cubic germanium [Ia3̄] by Tersoff (force field) => energy relative to the P43212 structure -221.8 meV/atom